DFT results

vdW-DF2 run on CsCl-type CsBr [Pm-3m], -2.4% biaxial strain in the (110) plane finished: mean electron effective mass = 0.31 m_e
rVV10 run on C6H10INO2 [P-1, triclinic], at 8 GPa (remark: doubtful) finished: mean electron effective mass = 3.07 m_e
r²SCAN run on zinc telluride [F-43m, cubic], applied [110]–[001] shear of +2.4% finished: mean electron effective mass = 0.11 m_e; vs measured: unstrained ZnTe (cubic, F-43m): electron mass = 0.122 m_e
GGA-PBEsol run on Cd3 Mg1 Se6 Zn2 [Cm, monoclinic], -0.5% (001) biaxial strain finished: mean electron effective mass = 0.09 m_e
r²SCAN run on CuAlSeS [P-4] finished: mean electron effective mass = 0.20 m_e
r²SCAN run on Ba1 Hf2 O6 Sr1 [I-42m, tetragonal] finished: mean electron effective mass = 0.60 m_e
HSE run on KLiMnO2 [C2/m], spins ferromagnetic finished: mean electron effective mass = 0.44 m_e
GGA-PBEsol run on As1 Cs2 H4 O8 P1 [C2, monoclinic] finished: mean electron effective mass = 0.60 m_e